First-principles data

At the HSE06-D3(BJ)//r2SCAN+rVV10 level, the reaction CoCl2(CO)* + 2 H* (on O) → Co vacancy holding 2 H + CoCl2(CO)(g) at a top Co atom (originally bonded to 5 O) on CoO (100) surface, no adsorbates (1.42 nm^2 surface supercell) (remark: not checked against measurements; a state may be metastable; a structure isn't fully relaxed; another spin state is close in energy; its electronic state is in doubt) shows a desorption energy of the etch product of 2.41 eV. At the rev-vdW-DF2 level, an ordered monolayer of the sulfonic acid C10H5F17O3S (R-SO3H → RSO3* + H*, R = 1H,1H,2H,2H-perfluorodecyl, H* on a surface anion) on clean rutile TiO₂(110) (packing density 3.49 molecules/nm², 2 per supercell) (remark: sensitive to the slab's thickness) shows a number of gauche bonds in the tails of 0 per cell, a mean number of bonds to the surface of 1.5 per molecule and a mean bond length from the molecule's O to the surface's Ti of 2.05 Å. According to optB86b-vdW on r2SCAN geometries, vacancy-assisted Zr migration in RuTi [Pm-3m] (on the Ti sublattice, in a pair with one Ti vacancy) (remark: not checked against measurements; an upper bound; activation energies built on it missed their lab check) has a migration barrier (in all three dimensions) of 2.56 eV and a top of the highest hop in which the guest moves (above the lowest guest-vacancy pair) of 2.43 eV. According to DFT-HSE06, N on O's site near the interface of SiO2 on the polar faces of Al0.25Ga0.75N (2.1 Å into the amorphous SiO2 from interface 2, the N face, (000-1), of Al0.25Ga0.75N against SiO2, at a site bonded to 1 Ga + 1 Si) (remark: one site in one model; this method missed its lab check) has an effective correlation energy U (charge +1) of 0.80 eV and an effective correlation energy U (charge 0) of 0.55 eV. According to DFT-r2SCAN, interstitial H near the interface of SiO2 on GaN(1-100) (5.3 Å into the GaN from interface 1, bonded to 1 N at charge +1, bonded to 3 Ga at charge -1) (remark: one site in one model; its depth differs with its charge; the same calculation in HSE06 missed its lab check) has an effective correlation energy U (charge 0) of -1.56 eV. At the DFT-HSE06 level, P on Si's site next to Sn on Si's site in alpha-quartz SiO2 [P3221] (charge 0, spin 1/2, about C1 symmetry, nucleus: Si with 4 O at 1.59 to 1.63 Å, 3.34 Å from the atom with the most spin) shows a net spin on the atom (in its Voronoi cell) of 0.004 electrons, a net s spin on the atom (in its PAW sphere) of 0.002 electrons, a net p spin on the atom (in its PAW sphere) of 0.002 electrons and a net d spin on the atom (in its PAW sphere) of 0.001 electrons. At the DFT-r2SCAN level, the Vac_O-Ta_Hf associate in HfZrO₄ [Pc] (chemically ordered alloy, most stable configuration at every charge state) (remark: the supercell may bias an open shell's anisotropy; not checked against measurements) shows a lowest principal value of the elastic dipole (positive if it expands the crystal) (charge 0) of -7.4 eV, a middle principal value of the elastic dipole (positive if it expands the crystal) (charge 0) of -4.7 eV and a highest principal value of the elastic dipole (positive if it expands the crystal) (charge 0) of -3.0 eV. According to optB86b-vdW, a bilayer of SnSSe (Se-Sn-S from the bottom) on SnSSe (S-Sn-Se from the bottom) midway between AbC AbC and AbC BcA stacking (sites lettered from the bottom, anions in capitals) (remark: not checked against measurements; sensitive to the choice of valence shells) has an energy relative to AbC AbC stacking of 26.90 meV per unit cell and an interlayer spacing between the facing atomic planes of 3.206 Å.